Calculated properties

Within r2SCAN meta-GGA, ThPd2Si2 (I4/mmm) is found to have a mean imaginary part of the interband dielectric function from 800 to 2500 nm of 22.
Mn3Se6Ti (R3) was studied in r2SCAN meta-GGA, where its D(EF) equals 0.35 per eV per atom.
Within r²SCAN+rVV10, C8H6AgF6N4P (Fdd2) is found to have an E_above_hull of 208 meV atom⁻¹, a cohesive energy (E_coh) of 4.87 eV per atom and a mass density of 2.43 g/cm3.
GeRu2Sn (P4/mmm) was studied in r2SCAN meta-GGA, where its Drude plasma frequency equals 4.82 eV, its r.m.s. Fermi speed equals 8.17 ×10⁵ m/s, its ρλ equals 18.7 ×10⁻¹⁶ Ω m², its min. plasma freq. equals 4.53 eV, its largest principal plasma frequency equals 4.96 eV and its figure of merit ρλ along the optimal transport axis equals 17.8 ×10⁻¹⁶ Ω m².
Within r²SCAN+U, tetragonal spinel Cr2CuO4 is found to have a hole effective density of states (Nv) at 300 K of 4.8e+20 cm⁻³, a separation of the two highest valence bands in the VBM spin channel of 0.00 eV and an energy distance to the opposite-spin VBM of 0.71 eV.
DyLaRb2Se4 (P2/m) was studied in r²SCAN+rVV10 shifted to the HSE06 gap, where its refractive index in the long-wavelength limit equals 2.25, its optical permittivity ε_opt equals 5.07, its index of refraction at 589 nm equals 2.40, its double refraction at long wavelengths equals 0.116, its birefringence at 589 nm equals 0.160 and its Abbe number equals 11.
AgF7Na3 (Cm) was studied in r2SCAN meta-GGA, where its total magnetic moment per atom equals 0.00 μB per atom.
Within r2SCAN meta-GGA, Ti2CuGa (P4/mmm) (remark: metallic, and in good metals electrons carry most of the heat) is found to have a B/G ratio of 1.98, a speed of longitudinal sound waves of 5.84 km/s, a vt of 3.21 km/s, a Debye-averaged speed of sound of 3.58 km/s, a Debye temperature TD of 433 K and a lower limit of lattice thermal conductivity of 1.1 W m-1 K-1.